Simulation summary

[DFT-r2SCAN] intermetallic TiV5Pd2 [P-4m2, no. 115]: permittivity at 633 nm (ε1) = -10, permittivity at 633 nm (ε2) = 32
[DFT-r2SCAN] Cu3Au-type InZr3: unscreened plasma energy of free electrons = 3.75 eV, lowest plasmon = 15.82 eV, plasmonic quality −ε1/ε2 at 633 nm = 0.07, sunlight absorbed by an opaque piece = 38 %, daylight through a 10 nm film = 21 %, mean interband ε2 from 800 to 2500 nm = 50
[DFT-r2SCAN] CFGdO3 [P-62m, no. 189]: nearest neighbours (C–O) = 1.28 Å, nearest neighbours (Gd–F) = 2.26 Å
[r2SCAN+U shifted to the HSE06 gap] CoO6SbSr2 [I4/mmm, no. 139]: onset of direct absorption at 1 per μm = 3.09 eV, computed onset above band gap = 0.31 eV, onset of direct absorption at 10 per μm = 3.46 eV, direct absorption at 589 nm = 0.00 per μm, efficiency of an ideal solar cell 0.5 μm thick by direct absorption = 3.7 %
[DFT-r2SCAN] tungsten aluminum boride (WAlB4) [Immm, no. 71]: field gradient Vzz (B) = 0.88 ×10²¹ V/m², field gradient's asymmetry (B) = 0.42, quadrupole coupling size (B) = 0.860 MHz, highest NQR line (B) = 0.442 MHz
[DFT-HSE06] Li3Sc(BO3)2 [P21/c]: computed band gap = 6.70 eV
[DFT-r2SCAN] nickel tin antimonide (Ni2SnSb) [P-6m2, no. 187]: interband ε2 (0.5 eV) = 47, interband ε2 (0.75 eV) = 26, interband ε2 (1 eV) = 20, interband ε2 (1.25 eV) = 17, interband ε2 (1.5 eV) = 16, interband ε2 (2 eV) = 15
[DFT-r2SCAN] HfRh4Zn2Sn [P4/mmm]: field gradient Vzz (Hf) = 1.98 ×10²¹ V/m², field gradient's asymmetry (Hf) = 0.00, quadrupole coupling size (Hf) = 162 MHz, highest NQR line (Hf) = 34.6 MHz, field gradient Vzz (Rh) = -3.60 ×10²¹ V/m², field gradient's asymmetry (Rh) = 0.00
[r2SCAN + SOC] monoclinic alite (Ca3O5Si) [Cm, no. 8]: valence spin splitting = 0.00 meV, conduction spin splitting = 0.00 meV
[r2SCAN+rVV10] gadolinium cadmium sulfide (Gd2CdS4) [Fd-3m, no. 227]: mean electron effective mass = 0.28 electron masses
[DFT-r2SCAN] Mo9Se11 [Cmcm]: states at the Fermi level = 0.55 per eV per atom
[r2SCAN+rVV10] Nb(O2)F5 [Imm2]: formation energy = -2.47 eV per atom
[r2SCAN+rVV10] Sr2Cu3 [P-3m1]: shear modulus = 16.4 GPa, Young's modulus = 42.8 GPa, Poisson ratio = 0.30, density = 4.59 g/cm³, hydrostatic bulk modulus = 33.7 GPa, universal anisotropy index = 2.3
[r2SCAN+rVV10] C13H10CdCl2N6 [P-1, no. 2]: hole mass (at 11° from [101]) = 5.6 m_e, hole mass (at 15° from [11−1]) = 24 m_e, hole mass (at 11° from [1−1−1]) = 37 m_e
[DFT-r2SCAN] copper gold germanide (Cu4Au5Ge) [P4/mmm, no. 123]: nearest neighbours (Cu–Au) = 2.68 Å, nearest neighbours (Ge–Ge) = 2.90 Å
[r2SCAN+rVV10] rubidium nickel plutonium selenide (RbNiPu2Se4) [Cmcm, no. 63]: formation energy = -1.53 eV per atom